First-principles data

| formula | symmetry | system | theory | remark | result |
|---|---|---|---|---|---|
| alpha-SnO | - | point defect Fe_i | HSE06 hybrid DFT | this charge state isn't settled | distance from the Fe atom to its nearest neighbour, O (charge +1) 2.06 Å |
| wurtzite ZnO | P63mc | Fe on Zn's site | HSE06 hybrid DFT | this charge state isn't settled | distance from the Fe atom to its nearest neighbour, O (charge +1) 1.89 Å; displacement of the Fe atom from the lattice site (charge +1) 0.01 Å |
| cubic SrTiO3 | Pm-3m | Fe on Sr's site | HSE06 hybrid DFT | - | distance from the Fe atom to its nearest neighbour, O (charge +2) 1.87 Å; displacement of the Fe atom from the lattice site (charge +2) 1.11 Å; distance from the Fe atom to its nearest neighbour, O (charge +1) 1.94 Å; displacement of the Fe atom from the lattice site (charge +1) 1.03 Å; distance from the Fe atom to its nearest neighbour, O (charge 0) 2.07 Å; displacement of the Fe atom from the lattice site (charge 0) 0.88 Å |
| cuprite (Cu2O) | - | point defect Fe_i | HSE06 hybrid DFT | the guest may have taken a host atom's site | distance from the Fe atom to its nearest neighbour, O (charge +2) 1.84 Å |
| t-HfO2 | - | point defect Fe_Hf | HSE06 hybrid DFT | this charge state isn't settled | distance from the Fe atom to its nearest neighbour, O (charge -2) 2.07 Å; displacement of the Fe atom from the lattice site (charge -2) 0.08 Å; distance from the Fe atom to its nearest neighbour, O (charge -3) 2.00 Å; displacement of the Fe atom from the lattice site (charge -3) 0.09 Å; distance from the Fe atom to its nearest neighbour, O (charge -4) 2.02 Å; displacement of the Fe atom from the lattice site (charge -4) 1.16 Å |
| monoclinic Ga2O3 | - | point defect Fe_Ga, on the 4i site with 6 O neighbours at a mean 2.00 Å | DD-RSH-CAM | - | distance from the Fe atom to its nearest neighbour, O (charge +3) 1.91 Å; displacement of the Fe atom from the lattice site (charge +3) 0.20 Å; distance from the Fe atom to its nearest neighbour, O (charge +2) 1.92 Å; displacement of the Fe atom from the lattice site (charge +2) 0.22 Å; distance from the Fe atom to its nearest neighbour, O (charge 0) 1.95 Å; displacement of the Fe atom from the lattice site (charge 0) 0.02 Å |
| α-Al2O3 | R-3c | interstitial Fe | DD-RSH-CAM | - | distance from the Fe atom to its nearest neighbour, O (charge +5) 1.82 Å; distance from the Fe atom to its nearest neighbour, O (charge +3) 1.93 Å; distance from the Fe atom to its nearest neighbour, O (charge +2) 1.99 Å; distance from the Fe atom to its nearest neighbour, O (charge +1) 2.05 Å; distance from the Fe atom to its nearest neighbour, O (charge -1) 2.07 Å; distance from the Fe atom to its nearest neighbour, O (charge -2) 2.12 Å |
| rutile SnO2 | - | point defect Fe_Sn | HSE06 hybrid DFT | this charge state isn't settled | distance from the Fe atom to its nearest neighbour, O (charge -1) 2.04 Å; displacement of the Fe atom from the lattice site (charge -1) 0.00 Å |
| MgAl2O4 spinel | Fd-3m | Fe on Al's site | HSE06 hybrid DFT | - | distance from the Fe atom to its nearest neighbour, O (charge -1) 2.07 Å; displacement of the Fe atom from the lattice site (charge -1) 0.00 Å |
| rhombohedral ZnInGaO4 | R3m | point defect Fe_i | HSE06 hybrid DFT | the guest may have taken a host atom's site; this charge state isn't settled | distance from the Fe atom to its nearest neighbour, O (charge +3) 1.84 Å |
| hafnon (HfSiO4) | - | point defect Fe_Hf | DD-RSH-CAM | this charge state isn't settled | distance from the Fe atom to its nearest neighbour, O (charge -4) 2.12 Å; displacement of the Fe atom from the lattice site (charge -4) 0.12 Å |
| orthorhombic ordered Hf0.5Zr0.5O2 | Cmmm | point defect Fe_Zr | DD-RSH-CAM | this charge state isn't settled | distance from the Fe atom to its nearest neighbour, O (charge -4) 2.12 Å; displacement of the Fe atom from the lattice site (charge -4) 0.00 Å |